Relaxed structures from a DFT study of these cases:
- C on O's site with added H near the interface of amorphous SiO2 on β-Ga2O3(-201)
- C on O's site near the interface of amorphous SiO2 on β-Ga2O3(-201)

They can include metastable forms and reference structures, such as a clean host or a free molecule. Learned potentials proposed many of the starting structures, and made any amorphous part.

A periodic cell (CGa60O155Si33, charge +3, net moment 1 μB), relaxed in r2SCAN:
249
Lattice="10.5862 0 0 0.3246 10.5813 0 0 0 27.0751" pbc="T T T"
Ga 8.026 0.488 0.308
Ga 4.128 6.734 0.256
Ga 10.303 2.812 0.554
Ga 1.782 4.69 0.63
O 9.79 1.045 0.818
O 8.069 9.296 0.848
O 3.529 5.086 0.872
O 5.827 7.067 0.914
O 9.029 6.486 1.034
O 2.059 0.296 1.195
O 1.418 3.003 1.191
Ga 6.395 8.741 1.228
O 10.807 8.809 1.207
O 3.058 7.917 1.31
O 6.989 1.536 1.379
O 4.12 2.297 1.418
O 6.328 4.418 1.432
O 5.139 10.012 1.421
O 9.133 3.769 1.569
O 0.871 5.876 1.682
Ga 4.585 3.999 2.135
Ga 5.329 1.104 2.216
Ga 7.483 3.155 2.212
Ga 9.073 8.323 2.174
Ga 0.512 10.577 2.205
Ga 6.598 6.03 2.345
Ga 3.542 9.518 2.332
Ga 2.495 2.003 2.378
Ga 1.516 7.465 2.351
Ga 9.73 5.376 2.504
O 7.227 7.905 2.943
O 9.56 9.934 3.174
O 0.806 1.418 3.318
O 5.818 2.773 3.341
O 1.747 9.211 3.264
O 3.502 0.65 3.412
O 10.067 7.184 3.392
O 3.076 3.546 3.458
O 7.987 5.229 3.451
O 5.132 5.545 3.462
O 6.33 0.021 3.577
O 4.542 8.46 3.635
O 8.508 2.216 3.672
O 0.15 4.325 3.776
O 2.35 6.463 3.754
Ga 8.042 0.478 3.973
Ga 10.236 2.605 4.109
Ga 1.897 4.735 4.137
Ga 4.072 6.799 4.226
Ga 6.211 8.947 4.19
Ga 5.587 2.986 5.079
Ga 1.587 9.286 5.132
Ga 3.389 0.87 5.241
Ga 9.963 7.184 5.236
Ga 7.753 5.139 5.275
O 1.042 7.665 5.84
O 3.222 9.771 5.827
O 7.912 0.48 5.876
O 5.071 1.363 5.852
O 7.239 3.469 5.911
O 9.436 5.536 5.942
O 0.415 10.471 5.919
O 8.745 8.325 6.005
O 6.025 9.054 6.04
O 2.235 2.071 6.084
O 10.049 2.766 6.054
O 1.768 4.837 6.053
O 6.577 6.313 6.061
O 3.853 6.944 6.093
O 4.606 4.002 6.331
Ga 8.319 2.123 6.736
Ga 10.665 4.508 6.921
Ga 9.454 9.847 6.932
Ga 6.098 0.168 6.994
Ga 0.71 1.385 6.996
Ga 5.026 5.814 7.139
Ga 2.088 6.637 7.1
Ga 7.223 7.808 7.106
Ga 4.226 8.758 7.1
Ga 2.793 3.587 7.186
O 9.549 1.046 7.889
O 6.795 1.749 7.92
Ga 5.518 3.041 7.87
O 7.643 9.58 8.035
O 3.254 5.374 8.14
O 0.515 5.996 8.113
O 5.446 7.514 8.123
O 2.704 8.145 8.127
O 4.87 10.301 8.096
O 0.967 3.305 8.177
O 1.69 0.42 8.337
O 10.41 8.843 8.271
O 3.848 2.575 8.428
O 5.979 4.717 8.43
O 8.229 6.649 8.362
Ga 9.922 7.175 8.891
Ga 1.51 9.313 8.877
Ga 3.384 0.875 8.989
O 8.45 3.63 9.111
Ga 7.459 5.28 9.276
Ga 9.533 1.164 9.735
Ga 7.442 9.809 9.886
C 8.296 2.684 9.954
Ga 3.139 5.549 10.004
Ga 5.239 7.709 9.985
Ga 0.849 3.502 10.09
O 6.979 8.111 10.411
O 9.147 10.243 10.418
O 0.437 1.783 10.582
O 2.571 3.919 10.645
O 4.837 5.985 10.575
O 4.158 8.962 10.7
O 1.282 9.461 10.718
O 5.999 0.348 10.813
O 3.137 1.156 10.798
O 2.007 6.815 10.752
O 9.776 7.34 10.762
O 7.528 2.874 10.986
O 10.233 4.62 11.089
O 7.478 5.409 11.112
Ga 0.496 6.242 11.723
Ga 10.195 9.225 11.667
Ga 7.928 7.23 11.777
Ga 2.641 8.433 11.752
Ga 1.463 0.75 11.913
Ga 4.606 10.527 11.896
Ga 6.512 1.624 12.069
Ga 3.424 2.937 12.078
Ga 5.696 5.268 12.164
Ga 8.672 4.399 12.347
O 8.599 8.805 12.55
O 4.811 1.82 12.625
O 10.378 0.217 12.69
O 2.928 10.07 12.711
O 6.289 6.843 12.834
O 4.151 4.539 12.913
O 0.657 7.933 12.89
O 1.886 2.356 12.984
O 1.417 5.213 13.031
O 3.567 7.377 13.032
O 8.897 6.14 13.167
O 6.968 3.996 13.344
O 5.646 9.624 13.29
O 7.542 0.828 13.413
O 9.639 3.077 13.361
Ga 9.305 1.287 13.637
Ga 7.43 9.588 13.696
Ga 0.805 3.625 13.766
Ga 3.022 5.816 13.758
Ga 5.169 7.934 13.833
Si 0.558 7.986 14.532
Si 8.39 6.776 14.663
O 7.401 8.067 14.76
Si 6.975 4.073 15.019
O 0.892 9.493 14.996
O 1.645 6.908 15.081
O 9.794 7.398 15.209
O 7.788 5.444 15.401
O 9.322 0.642 15.535
O 0.664 4.281 15.466
O 4.697 7.374 15.469
O 7.647 2.687 15.582
O 5.475 4.135 15.621
O 3.082 5.225 15.738
Si 1.437 5.562 16.03
Si 0.547 10.552 16.16
O 1.182 1.252 16.336
O 3.245 2.852 16.448
Si 8.093 1.406 16.465
Si 4.136 4.187 16.513
O 6.904 0.399 16.878
Si 4.766 8.136 16.862
O 3.828 9.482 16.923
O 6.305 8.569 17.183
Si 2.131 2.12 17.368
O 0.874 6.027 17.426
O 0.426 9.698 17.491
O 8.97 1.794 17.736
O 4.39 4.645 18.035
Si 6.73 9.868 18.031
O 4.188 7.217 18.074
O 8.116 4.192 18.213
O 3.009 1.186 18.315
O 1.291 3.105 18.337
Si 3.775 10.233 18.378
O 6.428 6.161 18.804
Si 10.711 6.365 18.836
O 9.094 6.497 18.765
O 5.352 10.249 18.849
Si 8.496 2.792 18.924
Si 4.823 5.982 18.896
Si 0.934 9.329 19.009
O 7.981 9.576 19.01
Si 7.857 5.513 19.133
O 2.522 9.572 19.194
O 0.702 7.772 19.317
O 7.125 2.205 19.549
Si 0.656 3.549 19.786
O 0.534 5.161 19.818
O 9.759 2.9 19.914
O 10.48 10.21 19.895
Si 8.939 9.825 20.308
O 4.28 5.966 20.409
O 7.83 5.001 20.659
Si 6.88 1.601 21.049
O 1.515 3.108 21.055
O 7.943 0.408 21.178
O 5.36 1.084 21.183
O 9.099 8.537 21.277
O 3.262 10.396 21.72
Si 7.258 4.372 22.048
Si 4.369 5.635 22.014
O 7.306 2.757 22.081
Si 4.123 0.868 22.2
O 5.699 4.741 22.225
Si 2.315 3.387 22.438
O 3.011 4.845 22.433
O 3.497 2.311 22.499
O 0.9 8.82 22.492
Si 9.849 8.636 22.723
Si 2.155 9.823 22.818
O 4.534 6.937 22.967
O 8.251 4.928 23.179
O 1.162 0.589 23.389
O 9.277 9.976 23.449
O 9.389 7.322 23.548
O 4.745 0.329 23.59
O 1.317 3.156 23.728
O 3.089 9.203 23.979
Si 8.295 6.243 24.109
O 6.787 6.755 24.234
Si 0.813 1.769 24.403
Si 5.238 7.154 24.44
Si 4.412 9.895 24.645
O 9.817 1.603 24.724
Si 8.958 0.196 24.84
O 5.421 8.698 24.956
O 7.622 0.61 25.621
O 8.731 5.795 25.589
O 4.331 6.446 25.565
O 1.494 1.512 25.886
O 9.931 9.659 25.868
O 3.688 0.098 26.014
O 0.298 7.174 26.271
O 1.821 9.392 26.275
Si 2.203 0.229 26.613
Si 0.406 8.741 26.619
O 0.15 4.568 26.665
Si 9.831 5.998 26.715

A periodic cell (CGa60O155Si33, charge +4), relaxed in r2SCAN:
249
Lattice="10.5862 0 0 0.3246 10.5813 0 0 0 27.0751" pbc="T T T"
Ga 8.02 0.537 0.296
Ga 4.109 6.77 0.262
Ga 10.295 2.858 0.551
Ga 1.775 4.727 0.645
O 9.778 1.094 0.826
O 8.063 9.348 0.848
O 3.517 5.128 0.897
O 5.811 7.11 0.916
O 9.017 6.536 1.036
O 2.057 0.327 1.214
O 1.402 3.043 1.212
Ga 6.389 8.783 1.199
O 10.793 8.865 1.224
O 3.044 7.949 1.337
O 6.964 1.579 1.354
O 4.094 2.338 1.431
O 6.31 4.462 1.433
O 9.11 3.827 1.535
O 5.137 10.047 1.45
O 0.86 5.921 1.683
Ga 4.571 4.038 2.143
Ga 0.16 0.049 2.217
Ga 5.32 1.151 2.211
Ga 7.474 3.191 2.18
Ga 9.06 8.388 2.186
Ga 6.59 6.075 2.336
Ga 3.523 9.557 2.336
Ga 2.476 2.048 2.399
Ga 1.492 7.503 2.373
Ga 9.72 5.417 2.489
O 7.213 7.963 2.941
O 9.536 9.996 3.207
O 0.794 1.454 3.34
O 5.797 2.816 3.326
O 1.733 9.253 3.288
O 3.491 0.689 3.424
O 7.985 5.304 3.438
O 10.076 7.245 3.383
O 3.054 3.588 3.495
O 5.134 5.586 3.477
O 6.32 0.102 3.616
O 8.5 2.278 3.637
O 4.512 8.509 3.663
O 10.709 4.366 3.763
O 2.323 6.497 3.786
Ga 8.032 0.562 4.025
Ga 10.22 2.648 4.123
Ga 1.857 4.768 4.182
Ga 4.054 6.832 4.217
Ga 6.192 9.011 4.161
Ga 5.58 3.045 5.057
Ga 1.587 9.336 5.142
Ga 3.389 0.916 5.237
Ga 9.97 7.225 5.216
Ga 7.762 5.177 5.25
O 7.927 0.614 5.934
O 5.053 1.437 5.879
O 7.211 3.522 5.866
O 9.428 5.61 5.934
O 1.03 7.726 5.869
O 3.212 9.83 5.863
O 10.082 2.76 6.04
O 8.756 8.381 5.986
O 6.03 9.117 6.026
O 0.43 10.518 5.97
O 2.244 2.095 6.096
O 1.684 4.878 6.093
O 6.586 6.339 6.079
O 3.857 6.979 6.098
O 4.582 4.049 6.324
Ga 6.14 0.255 6.942
Ga 8.342 2.364 6.933
Ga 9.444 9.929 6.893
Ga 0.7 1.457 7.002
Ga 2.755 3.633 7.149
Ga 10.46 4.502 7.087
Ga 5.042 5.841 7.143
Ga 2.066 6.639 7.057
Ga 7.235 7.84 7.056
Ga 4.237 8.794 7.07
Ga 5.474 3.072 7.831
O 9.526 1.109 7.969
O 6.765 1.811 7.957
O 7.668 9.61 7.968
O 3.251 5.401 8.107
O 5.455 7.585 8.094
O 2.715 8.161 8.148
O 4.908 10.329 8.14
O 1.033 3.299 8.169
O 8.91 3.863 8.183
O 0.525 6.018 8.182
O 10.395 8.888 8.265
O 1.679 0.471 8.383
O 3.82 2.622 8.449
O 6.001 4.718 8.448
O 8.171 6.748 8.446
Ga 9.903 7.215 8.84
Ga 1.502 9.343 8.843
Ga 3.39 0.911 8.97
Ga 7.72 5.018 8.959
Ga 9.493 1.216 9.768
Ga 7.602 9.777 9.76
Ga 3.058 5.596 9.919
Ga 5.211 7.862 9.902
Ga 0.836 3.508 10.009
O 4.733 6.146 10.437
O 9.238 10.201 10.389
O 6.922 8.262 10.488
O 6.402 0.704 10.587
O 0.364 1.842 10.617
O 2.527 3.962 10.616
O 8.082 2.228 10.678
O 1.969 6.842 10.745
O 1.294 9.491 10.722
O 3.174 1.189 10.843
O 9.732 7.325 10.753
O 4.168 9.065 10.779
O 7.417 5.011 10.933
O 10.242 4.623 11.021
C 6.982 1.725 11.092
Ga 0.484 6.229 11.706
Ga 7.962 7.234 11.695
Ga 10.214 9.207 11.672
Ga 5.653 5.302 11.786
Ga 2.63 8.405 11.754
Ga 1.368 0.732 11.902
Ga 3.34 2.868 11.988
Ga 4.452 10.519 12.13
Ga 8.711 4.289 12.164
O 8.616 8.79 12.562
O 10.298 0.219 12.699
O 4.26 4.447 12.702
O 6.346 6.714 12.667
O 2.786 10.034 12.78
O 4.577 1.668 12.883
Ga 6.311 2.096 12.931
O 0.671 7.906 12.858
O 1.823 2.337 12.95
O 1.454 5.174 12.982
O 3.635 7.295 12.979
O 8.866 6.035 13.05
O 5.66 9.533 13.226
O 9.603 3.043 13.316
O 6.987 3.755 13.472
O 7.47 0.794 13.708
Ga 9.265 1.26 13.713
Ga 0.769 3.613 13.734
Ga 3.094 5.717 13.668
Ga 7.431 9.552 13.701
Ga 5.28 7.792 13.788
Si 0.567 7.961 14.506
Si 8.392 6.697 14.558
O 7.327 7.935 14.632
O 0.885 9.464 14.97
Si 7.029 4.011 15.141
O 1.642 6.885 15.051
O 9.761 7.373 15.096
O 0.641 4.272 15.419
O 7.833 5.394 15.361
O 4.729 7.324 15.429
O 9.387 0.634 15.585
O 3.103 5.162 15.616
O 7.706 2.654 15.72
O 5.502 4.081 15.654
Si 1.455 5.534 15.979
Si 0.602 10.499 16.177
O 1.255 1.177 16.358
O 3.238 2.841 16.45
Si 4.133 4.166 16.51
Si 8.156 1.337 16.557
Si 4.818 8.103 16.822
O 6.953 0.335 16.904
O 3.892 9.457 16.887
O 6.369 8.521 17.12
Si 2.181 2.059 17.401
O 0.933 5.969 17.399
O 0.464 9.608 17.477
O 9.024 1.706 17.831
O 4.354 4.661 18.015
O 4.245 7.211 18.049
Si 6.781 9.782 18.04
O 8.188 4.14 18.206
O 3.124 1.147 18.303
O 1.308 3.008 18.365
Si 3.834 10.176 18.366
O 9.144 6.447 18.738
O 6.468 6.09 18.751
Si 10.763 6.307 18.82
Si 4.858 5.974 18.889
O 5.402 10.138 18.857
Si 8.532 2.756 18.975
Si 0.978 9.268 19.006
O 8.031 9.489 19.01
Si 7.904 5.468 19.119
O 2.563 9.538 19.162
O 0.764 7.708 19.304
O 7.129 2.212 19.563
Si 0.692 3.493 19.814
O 0.587 5.106 19.795
O 10.524 10.155 19.878
O 9.786 2.871 19.971
Si 8.982 9.788 20.31
O 4.329 5.98 20.4
O 7.863 4.97 20.646
O 7.989 0.403 21.134
Si 6.902 1.582 21.06
O 1.564 3.067 21.07
O 5.392 1.04 21.195
O 9.131 8.52 21.298
O 3.279 10.387 21.737
Si 7.287 4.361 22.05
Si 4.402 5.639 22.013
O 7.329 2.743 22.09
Si 4.151 0.848 22.218
O 5.73 4.742 22.209
Si 2.364 3.375 22.45
O 3.045 4.839 22.408
O 3.551 2.305 22.511
O 0.915 8.824 22.521
Si 9.864 8.643 22.753
Si 2.174 9.822 22.845
O 4.549 6.935 22.973
O 8.272 4.94 23.172
O 1.194 0.595 23.414
O 9.287 9.997 23.45
O 4.768 0.314 23.611
O 9.387 7.338 23.58
O 1.362 3.163 23.736
O 3.107 9.197 24.004
Si 8.297 6.246 24.122
O 6.782 6.739 24.248
Si 0.838 1.785 24.415
Si 5.239 7.153 24.456
O 9.837 1.633 24.713
Si 4.426 9.893 24.674
Si 8.968 0.233 24.835
O 5.432 8.694 24.991
O 7.629 0.657 25.606
O 8.73 5.797 25.601
O 4.313 6.456 25.575
O 1.505 1.539 25.905
O 9.933 9.707 25.877
O 3.696 0.106 26.035
O 0.284 7.219 26.283
O 1.821 9.42 26.294
Si 2.209 0.254 26.631
Si 0.399 8.784 26.634
O 0.159 4.609 26.669
Si 9.827 6.035 26.724

A periodic cell (CGa60O155Si33, charge +2), relaxed in r2SCAN:
249
Lattice="10.5862 0 0 0.3246 10.5813 0 0 0 27.0751" pbc="T T T"
Ga 8.005 0.541 0.321
Ga 4.107 6.785 0.289
Ga 10.28 2.866 0.582
Ga 1.767 4.735 0.659
O 9.773 1.095 0.819
O 3.514 5.13 0.883
O 5.815 7.121 0.923
O 8.054 9.349 0.857
O 9.004 6.543 1.038
O 2.048 0.329 1.21
O 1.406 3.036 1.182
O 10.786 8.872 1.224
O 3.037 7.961 1.343
Ga 6.385 8.792 1.27
O 6.942 1.593 1.352
O 4.089 2.341 1.438
O 6.299 4.459 1.436
O 9.088 3.844 1.532
O 5.125 10.057 1.453
O 0.842 5.947 1.662
Ga 0.159 0.051 2.231
Ga 5.309 1.155 2.24
Ga 7.461 3.194 2.205
Ga 4.561 4.042 2.165
Ga 9.057 8.396 2.203
Ga 6.585 6.07 2.344
Ga 2.47 2.055 2.407
Ga 1.489 7.507 2.393
Ga 3.525 9.562 2.365
Ga 9.708 5.431 2.509
O 7.214 7.963 2.956
O 9.533 10.003 3.203
O 0.79 1.47 3.321
O 5.789 2.814 3.342
O 1.734 9.256 3.29
O 3.487 0.69 3.429
O 7.976 5.301 3.439
O 10.073 7.255 3.39
O 3.038 3.602 3.474
O 5.117 5.591 3.46
O 6.339 0.071 3.598
O 8.512 2.257 3.611
O 0.141 4.354 3.723
O 4.537 8.496 3.656
O 2.334 6.486 3.768
Ga 8.036 0.556 4.064
Ga 10.216 2.653 4.14
Ga 1.857 4.769 4.213
Ga 4.056 6.832 4.242
Ga 6.204 9.002 4.216
Ga 5.602 3.02 5.092
Ga 9.961 7.258 5.244
Ga 1.59 9.328 5.163
Ga 3.4 0.896 5.26
Ga 7.767 5.2 5.272
O 5.075 1.395 5.842
O 7.245 3.52 5.82
O 1.046 7.708 5.849
O 3.231 9.798 5.844
O 7.923 0.624 5.948
O 9.462 5.606 5.874
O 0.418 10.521 5.926
O 10.095 2.767 6.031
O 8.74 8.42 5.99
O 2.253 2.098 6.081
O 1.704 4.872 6.101
O 6.587 6.376 6.056
O 3.857 6.957 6.104
O 6.03 9.11 6.061
O 4.593 4.038 6.332
Ga 9.429 9.954 6.926
Ga 6.13 0.253 7.002
Ga 0.705 1.451 6.972
Ga 8.342 2.396 6.964
Ga 10.456 4.525 7.112
Ga 5.056 5.843 7.149
Ga 2.074 6.627 7.092
Ga 7.232 7.87 7.118
Ga 4.238 8.788 7.127
Ga 2.754 3.633 7.18
O 9.557 1.103 7.929
O 6.744 1.835 7.928
Ga 5.47 3.101 7.89
O 8.887 3.93 8.1
O 0.522 6.051 8.138
O 5.444 7.542 8.128
O 2.7 8.158 8.111
O 7.633 9.65 8.06
O 4.864 10.352 8.096
O 1.038 3.305 8.187
O 3.27 5.389 8.155
O 1.668 0.462 8.348
O 8.236 6.76 8.348
O 10.411 8.921 8.253
O 3.816 2.613 8.442
O 6.048 4.742 8.412
Ga 9.926 7.251 8.852
Ga 1.526 9.332 8.852
Ga 3.374 0.907 8.988
Ga 7.75 5.086 8.986
Ga 9.655 1.058 9.726
Ga 7.422 9.841 9.918
Ga 3.163 5.494 10.014
Ga 5.295 7.63 10.003
O 8.173 2.203 10.145
Ga 0.896 3.455 10.06
O 7.006 8.114 10.411
O 9.163 10.201 10.423
O 0.423 1.782 10.644
O 4.848 5.918 10.581
O 2.6 3.864 10.663
O 9.819 7.3 10.727
O 4.176 8.875 10.701
O 1.294 9.433 10.7
O 3.125 1.115 10.81
O 2.039 6.756 10.773
O 5.958 0.299 10.891
O 7.523 5.263 10.873
O 10.333 4.594 11.007
C 7.871 2.664 11.253
Ga 7.987 7.09 11.639
Ga 0.518 6.183 11.713
Ga 2.667 8.359 11.749
Ga 10.206 9.163 11.651
Ga 1.465 0.687 11.941
Ga 4.619 10.438 11.905
Ga 3.41 2.843 12.098
Ga 5.767 5.145 12.103
Ga 6.431 1.653 12.164
Ga 8.761 4.192 12.168
O 8.639 8.666 12.526
O 10.366 0.159 12.689
O 4.718 1.684 12.735
O 6.353 6.737 12.725
O 2.927 9.992 12.709
O 4.175 4.453 12.86
O 0.709 7.884 12.859
O 1.879 2.292 13.019
O 8.924 5.98 13.046
O 3.619 7.295 13.034
O 1.419 5.152 13.059
O 6.868 3.983 13.346
O 5.655 9.508 13.278
O 7.525 0.718 13.475
O 9.677 3.008 13.495
Ga 9.282 1.226 13.638
Ga 7.449 9.483 13.619
Ga 3.06 5.725 13.704
Ga 0.818 3.563 13.83
Ga 5.265 7.796 13.807
Si 8.408 6.663 14.533
Si 0.573 7.94 14.496
O 7.394 7.94 14.677
Si 6.957 4.036 14.985
O 0.866 9.45 14.983
O 1.669 6.903 15.086
O 9.798 7.308 15.094
O 7.825 5.374 15.35
O 0.706 4.256 15.516
O 4.751 7.312 15.462
O 9.323 0.6 15.551
O 7.625 2.643 15.555
O 5.491 4.112 15.675
O 3.11 5.205 15.712
Si 1.471 5.562 16.023
Si 0.54 10.51 16.151
O 1.184 1.207 16.333
Si 8.084 1.379 16.445
O 3.238 2.84 16.461
Si 4.137 4.171 16.525
Si 4.802 8.107 16.831
O 6.898 0.382 16.887
O 3.862 9.455 16.891
O 6.339 8.544 17.169
Si 2.128 2.084 17.364
O 0.915 6.035 17.427
O 0.436 9.65 17.483
O 8.949 1.782 17.724
Si 6.742 9.844 18.026
O 4.359 4.642 18.053
O 4.207 7.217 18.06
O 8.115 4.186 18.203
O 3.018 1.146 18.298
O 1.282 3.051 18.346
Si 3.79 10.193 18.351
O 9.101 6.487 18.744
O 6.428 6.144 18.803
Si 10.72 6.348 18.822
O 5.359 10.208 18.845
Si 8.479 2.78 18.907
Si 4.821 5.982 18.892
Si 0.949 9.297 19
O 7.992 9.566 19.016
Si 7.864 5.507 19.121
O 2.539 9.529 19.17
O 0.702 7.748 19.339
O 7.102 2.213 19.543
Si 0.637 3.521 19.778
O 0.521 5.133 19.797
O 9.737 2.878 19.906
O 10.505 10.195 19.883
Si 8.96 9.831 20.302
O 4.28 5.993 20.407
O 7.847 5.008 20.654
Si 6.89 1.603 21.045
O 1.484 3.102 21.062
O 7.987 0.439 21.156
O 5.386 1.042 21.198
O 9.101 8.556 21.29
O 3.267 10.384 21.724
Si 7.263 4.385 22.041
Si 4.369 5.649 22.008
O 7.3 2.769 22.076
Si 4.124 0.867 22.193
O 5.703 4.759 22.207
O 3.51 2.325 22.429
Si 2.317 3.391 22.421
O 3.01 4.851 22.411
O 0.892 8.831 22.517
Si 9.837 8.659 22.743
Si 2.154 9.831 22.829
O 4.521 6.939 22.976
O 8.248 4.943 23.179
O 1.171 0.611 23.374
O 9.268 10.004 23.46
O 4.71 0.38 23.616
O 9.358 7.346 23.56
O 1.35 3.164 23.731
O 3.084 9.219 23.997
Si 8.281 6.252 24.125
O 6.762 6.733 24.253
Si 0.833 1.781 24.407
Si 5.224 7.174 24.449
O 9.834 1.63 24.716
Si 4.408 9.914 24.659
Si 8.96 0.234 24.85
O 5.444 8.729 24.911
O 7.626 0.662 25.622
O 8.728 5.812 25.6
O 4.301 6.516 25.588
O 1.524 1.518 25.876
O 9.93 9.703 25.875
O 3.697 0.083 26.047
O 0.272 7.224 26.277
O 1.815 9.415 26.291
Si 2.207 0.243 26.638
Si 0.392 8.784 26.643
O 0.147 4.615 26.671
Si 9.82 6.039 26.737
